Simulation summary

H2 adsorbed on methylated amorphous SiO2 (a model of SiOCH), with 2.8 Si-CH3 and 1.4 OH per nm², carrying the product of O-H* + CoCp(CO)2 → O-Co(CO)2* + CpH (1.45 nm² surface unit cell) was studied in optB88-vdW//r2SCAN+rVV10 (remark: not checked against measurements; a structure isn't fully relaxed; one patch of a glass that a learned potential made; the slab may have a lower form), where its energy change on adsorption of the intact molecule (negative if bound) equals -0.12 eV. Within transition-state theory on rev-vdW-DF2//r2SCAN+rVV10, the reaction Si(OH)(OtBu)3 → Si(OtBu)3* + OH* (Si(OH)(OtBu)3 = tris(tert-butoxy)(hydroxy)silane) at a full inhibitor layer of aniline (bound by aniline → C6H6N* + ½ H2; 2.6 per nm²), less one molecule per cell, on clean (110) facet of Mo (1.54 nm² surface unit cell, gas-phase pressure of 10 Pa) (remark: not checked against measurements; from a constrained structure, not a true saddle; with estimated vibrations) is found to have a log k (base 10, k in s⁻¹) for the surface reaction from the adsorbed state at 250 °C of -3.1.